ZnSe (100) (F4̄3m) contacted by MnAl (001) (P4/mmm) by r2SCAN+rVV10 with HSE06 band edges (remark: this method failed a lab check: a barrier's change between two metals on one substrate) → n-type barrier height 1.28 eV, p-type barrier height 1.06 eV
Ag₃Ti on an a-ZrO₂ substrate by r2SCAN (remark: a learned potential made the glass; this method failed a lab check: effective work function on HfO₂) → effective metal work function 3.89 eV
Tm₂O₂S (011̄1) (P3̄m1)/CaGeN₂ (100) (I4̄2d) interface by r2SCAN+rVV10 → work of separation per unit area 1.41 J/m2, shortest nearest-neighbor distance across the interface 1.95 Å, interface dipole potential step ΔV 1.04 eV
PtTeSe/W₀.₇₅Mo₀.₂₅Te₂ heterobilayer by r2SCAN+rVV10 → Eb 16.8 meV Å⁻², interlayer spacing 3.59 Å, potential step due to the interface dipole 0.335 eV
Sc₂C (0001) (P3̄m1)/Ti₂N (111) (P4₂/mnm) interface by r2SCAN+rVV10 → work of separation per unit area 3.25 J/m2, shortest nearest-neighbor distance across the interface 2.24 Å, contact potential difference Φ(Sc₂C) − Φ(Ti₂N) 0.240 eV
Ti₃Al (101̄0) (P6₃/mmc)/MgO (100) (Fm3̄m) interface by r2SCAN+rVV10 → shortest nearest-neighbor distance across the interface 2.09 Å, interface dipole potential step ΔV 1.98 eV
La₃Ti₄O₁₂ (Pnma, No. 62) by r2SCAN → mass density 5.68 g/cm^3, energy above the convex hull of competing phases 4 meV per atom, atomisation energy per atom 6.98 eV atom⁻¹, N(EF) 0.20 per eV per atom
Ge (110) (Fd3̄m)/Bi₂O₂Se (103) (I4/mmm) interface by r2SCAN+rVV10 → work of separation per unit area 1.04 J/m2, shortest nearest-neighbor distance across the interface 1.81 Å, interface dipole potential step ΔV 0.0645 eV
NiAl(110) on BaO(001) (rock salt structure) by r2SCAN+rVV10 → interfacial separation 2.52 Å
K contact to BP (001) by r2SCAN → interface energy E_int 0.411 J/m2
Nb₂PS (Pmm2, No. 25) by r2SCAN → average volume per atom 16 Å³/atom
SrNiF₆ (112̄0) (R3̄m) contacted by Al (110) (Fm3̄m) by r2SCAN+rVV10 with HSE06 band edges (remark: this method failed a lab check: a barrier's change between two metals on one substrate) → n-type barrier height 0.491 eV, p-type barrier height 3.34 eV
W (110) (Im3̄m)/ZnS (110) (F4̄3m) interface by r2SCAN+rVV10 (remark: this method failed a lab check: work of separation) → work of separation per unit area 2.10 J/m2
GaN (112̄0) (P6₃mc)/ZnS (100) (F4̄3m) interface by r2SCAN+rVV10 → work of separation per unit area 1.58 J/m2, shortest nearest-neighbor distance across the interface 1.93 Å, interface dipole potential step ΔV 0.610 eV
Ge0.875Sn0.125/Si0.875Sn0.125 on Si0.375Ge0.625(110) by HSE06+SOC → valence band discontinuity ΔEv (positive if higher in Ge₀.₈₇₅Sn₀.₁₂₅) 0.812 eV, computed Eg(Si₀.₈₇₅Sn₀.₁₂₅) 0.836 eV
RuO₂ (100) (P4₂/mnm)/YTaO₄ (010) (P2/c) interface by r2SCAN+rVV10 (remark: this method failed a lab check: work of separation) → work of separation per unit area 1.23 J/m2
HgTh₆Te₅ (P4/mmm, No. 123), spin polarisation off by r2SCAN+rVV10 → formation enthalpy -1.1 eV atom⁻¹
SrF₂ (110) (Fm3̄m)/HfZrO₄ (101) (P1̄) [baddeleyite (-101)] interface by r2SCAN+rVV10 → work of separation per unit area 1.15 J/m2, shortest nearest-neighbor distance across the interface 2.10 Å, interface dipole potential step ΔV -2.15 eV
ordered Mg₀.₅Hg₀.₅Te (I4̄2d, No. 122) by derived from HSE06 and from an estimate of the branch point (r2SCAN+rVV10) → shifted BPE referenced to the bottom of the conduction band -0.47 eV
WTe₃O₁₂ (R3̄c, No. 167) by r2SCAN+rVV10 → total magnetic moment per atom 0.0 μ_B/atom
F-43m CdTe(110) on Pbam Ca2SnO4(101) by r2SCAN+rVV10 → work of separation per unit area 0.645 J/m2, shortest nearest-neighbor distance across the interface 2.19 Å, interface dipole potential step ΔV 1.07 eV
CaS (100) (Fm3̄m)/GaGeTe (0001) (R3̄m) interface by r2SCAN+rVV10 → work of separation per unit area 0.261 J/m2, shortest nearest-neighbor distance across the interface 3.60 Å, interface dipole potential step ΔV -0.176 eV
Sr2La10Ga10HfSiO36 (P3) by r2SCAN → formation enthalpy -3.0 eV atom⁻¹
BN (110) (F4̄3m)/InP (110) (F4̄3m) interface by r2SCAN+rVV10 → work of separation per unit area 0.245 J/m2, shortest nearest-neighbor distance across the interface 3.07 Å, interface dipole potential step ΔV -0.124 eV
NaI (100) (Fm3̄m)/RuTe₂ (100) (Pa3̄) stack by r2SCAN+rVV10 with HSE06 band edges → valence band discontinuity ΔEv (positive if higher in NaI) -1.42 eV, conduction band discontinuity ΔEc (positive if higher in NaI) 2.35 eV
Ta₂C (011̄1) (P3̄m1)/MgO (100) (Fm3̄m) interface by r2SCAN+rVV10 (remark: this method failed a lab check: work of separation) → work of separation per unit area 1.24 J/m2
YP (100) (Fm3̄m)/BaO (100) (Fm3̄m) interface by r2SCAN+rVV10 → shortest nearest-neighbor distance across the interface 2.46 Å, interface dipole potential step ΔV 2.95 eV
rock-salt thorium monocarbide, partner: SrTiO3(001) by r2SCAN → r2SCAN-calculated adhesion work W_adh at the interface with SrTiO₃(001) 3.10 J/m2
Nd₂O₃ (0001) (P3̄m1)/Bi₂O₂Se (101) (I4/mmm) stack by r2SCAN+rVV10 with HSE06 band edges (remark: 4f levels left out) → valence band discontinuity ΔEv (positive if higher in Nd₂O₃) -1.04 eV, conduction band discontinuity ΔEc (positive if higher in Nd₂O₃) 3.28 eV
CdS (110) (F4̄3m) contacted by RuAl (110) (Pm3̄m) by r2SCAN+rVV10 with HSE06 band edges (remark: this method failed a lab check: a barrier's change between two metals on one substrate) → n-type barrier height -0.0411 eV, p-type barrier height 2.15 eV
ZnTe (110) (F4̄3m)/AlF₃ (112̄0) (R3̄c) stack by r2SCAN+rVV10 with HSE06 band edges → valence band discontinuity ΔEv (positive if higher in ZnTe) 7.16 eV, conduction band discontinuity ΔEc (positive if higher in ZnTe) -1.55 eV
Mg (101̄0) (P6₃/mmc)/NaI (100) (Fm3̄m) interface by r2SCAN+rVV10 → shortest nearest-neighbor distance across the interface 3.10 Å, interface dipole potential step ΔV 0.604 eV